Relaxed structures from a DFT study of the etch step *NH2 + *NH → *N + NH3(g) (NH3 forming from NH2 and a neighbouring NH; once the site has reacted with 3 HCl) on bare cubic TaN(100), distorted

They can include metastable forms and reference structures, such as a clean host or a free molecule. Learned potentials proposed many of the starting structures, and made any amorphous part.

A slab (Cl3N47Ta48, net moment 1.7 μB), relaxed in r2SCAN+rVV10 with the first 32 atoms held:
98
Lattice="12.4087 0 0 0 12.4087 0 0 0 20" pbc="T T F"
N 0 0 6
N 3.102 0 6
N 6.204 0 6
N 9.306 0 6
Ta 1.551 1.551 6
Ta 4.653 1.551 6
Ta 7.755 1.551 6
Ta 10.858 1.551 6
N 0 3.102 6
N 3.102 3.102 6
N 6.204 3.102 6
N 9.306 3.102 6
Ta 1.551 4.653 6
Ta 4.653 4.653 6
Ta 7.755 4.653 6
Ta 10.858 4.653 6
N 0 6.204 6
N 3.102 6.204 6
N 6.204 6.204 6
N 9.306 6.204 6
Ta 1.551 7.755 6
Ta 4.653 7.755 6
Ta 7.755 7.755 6
Ta 10.858 7.755 6
N 0 9.306 6
N 3.102 9.306 6
N 6.204 9.306 6
N 9.306 9.306 6
Ta 1.551 10.858 6
Ta 4.653 10.858 6
Ta 7.755 10.858 6
Ta 10.858 10.858 6
Ta 2.906 0.028 8.128
Ta 9.104 0.021 8.12
N 10.816 1.401 8.116
N 1.533 1.756 8.111
N 7.761 1.759 8.12
Ta 3.268 3.095 8.118
Ta 9.465 3.14 8.135
N 7.761 4.495 8.143
N 4.631 4.845 8.105
N 10.872 4.858 8.071
Ta 2.93 6.228 8.125
N 4.659 7.578 8.096
N 10.876 7.588 8.085
N 7.757 7.944 8.111
N 1.577 7.968 8.108
Ta 3.301 9.306 8.121
Ta 9.456 9.295 8.135
N 1.584 10.697 8.136
N 10.804 11.048 8.134
N 4.615 11.062 8.128
Ta 0.08 0.025 8.23
Ta 6.317 0.007 8.243
N 4.637 1.373 8.166
Ta 6.073 3.104 8.228
N 1.575 4.477 8.154
Ta 0.164 6.217 8.211
Ta 6.362 6.227 8.224
Ta 9.156 6.216 8.16
Ta 6.059 9.302 8.248
Ta 12.305 9.34 8.212
N 7.765 10.678 8.156
Ta 12.263 3.101 8.25
Ta 10.935 4.535 10.131
Ta 10.96 7.874 10.14
Ta 1.492 1.489 10.197
Ta 7.689 1.526 10.216
Ta 4.759 1.573 10.242
Ta 4.726 4.526 10.198
Ta 1.447 4.7 10.217
Ta 1.442 7.747 10.2
Ta 4.758 10.807 10.213
Ta 10.978 10.789 10.236
Ta 1.479 10.86 10.215
Ta 7.697 10.876 10.226
N 9.296 3.1 10.348
Ta 7.622 4.617 10.257
N 3.059 6.192 10.32
Ta 7.65 7.729 10.263
N 3.08 9.342 10.332
N 9.289 12.399 10.32
Ta 10.95 1.596 10.407
N 3.113 3.08 10.385
N 6.073 6.18 10.42
Ta 4.695 7.831 10.373
N 9.334 9.331 10.4
N 3.104 12.403 10.382
N 12.315 6.208 10.534
N 0.121 3.096 10.633
N 6.295 9.326 10.619
N 12.388 12.384 10.579
N 6.238 3.063 10.731
N 6.185 12.395 10.664
N 0.079 9.338 10.768
Cl 8.363 6.219 12.202
Cl 4.483 7.829 12.748
Cl 10.71 1.608 12.781

A slab (Cl3N47Ta48, net moment 1.8 μB), relaxed in r2SCAN+rVV10 with the first 32 atoms held:
98
Lattice="12.4087 0 0 0 12.4087 0 0 0 20" pbc="T T F"
N 0 0 6
N 3.102 0 6
N 6.204 0 6
N 9.306 0 6
Ta 1.551 1.551 6
Ta 4.653 1.551 6
Ta 7.755 1.551 6
Ta 10.858 1.551 6
N 0 3.102 6
N 3.102 3.102 6
N 6.204 3.102 6
N 9.306 3.102 6
Ta 1.551 4.653 6
Ta 4.653 4.653 6
Ta 7.755 4.653 6
Ta 10.858 4.653 6
N 0 6.204 6
N 3.102 6.204 6
N 6.204 6.204 6
N 9.306 6.204 6
Ta 1.551 7.755 6
Ta 4.653 7.755 6
Ta 7.755 7.755 6
Ta 10.858 7.755 6
N 0 9.306 6
N 3.102 9.306 6
N 6.204 9.306 6
N 9.306 9.306 6
Ta 1.551 10.858 6
Ta 4.653 10.858 6
Ta 7.755 10.858 6
Ta 10.858 10.858 6
Ta 0.18 0.009 8.115
Ta 6.4 0.008 8.139
N 4.73 1.418 8.116
N 10.861 1.371 8.138
N 1.54 1.729 8.145
N 7.719 1.784 8.115
Ta 12.22 3.104 8.115
N 1.518 4.465 8.131
N 7.75 4.559 8.122
N 10.883 4.827 8.096
N 4.603 4.893 8.084
N 4.543 7.582 8.065
N 10.861 7.596 8.083
N 7.859 7.911 8.075
N 1.531 7.979 8.081
Ta 12.213 9.318 8.115
N 1.511 10.695 8.136
N 7.733 10.653 8.14
N 4.767 10.974 8.105
N 10.875 11.079 8.118
Ta 9.15 0.014 8.218
Ta 3.23 3.116 8.21
Ta 9.448 3.149 8.236
Ta 6.023 3.176 8.156
Ta 0.142 6.222 8.163
Ta 6.299 6.293 8.171
Ta 6.064 9.205 8.168
Ta 3.235 9.33 8.193
Ta 9.479 9.3 8.233
Ta 3.034 12.402 8.203
Ta 2.91 6.231 8.259
Ta 9.253 6.203 8.364
Ta 4.535 1.444 10.229
Ta 7.799 1.503 10.195
Ta 10.749 1.648 10.213
Ta 4.618 4.58 10.188
Ta 7.659 4.615 10.201
Ta 1.558 4.691 10.209
Ta 1.584 7.673 10.188
Ta 7.655 7.743 10.185
Ta 10.757 10.788 10.199
Ta 7.814 10.873 10.205
Ta 1.695 10.974 10.239
Ta 4.526 10.952 10.223
N 0.015 0.013 10.339
Ta 1.712 1.426 10.25
N 0.017 3.059 10.307
N 0.033 9.369 10.286
Ta 10.816 4.583 10.371
N 0 6.193 10.402
Ta 4.673 7.741 10.369
Ta 10.847 7.845 10.356
N 6.179 9.411 10.375
N 6.22 12.4 10.435
N 6.134 3.003 10.453
N 9.171 3.109 10.543
N 6.172 6.141 10.459
N 3.117 6.159 10.546
N 3.057 9.298 10.455
N 9.194 9.28 10.519
N 9.352 0.008 10.601
N 3.061 3.102 10.565
N 3.11 12.395 10.993
Cl 10.857 4.505 12.732
Cl 4.788 7.862 12.749
Cl 10.919 7.957 12.717
